Calculated properties

With r2SCAN+U, we obtain for triclinic K₃Cu₂HP₄O₁₄ [P1̄] a net moment of 0.0 μB per atom.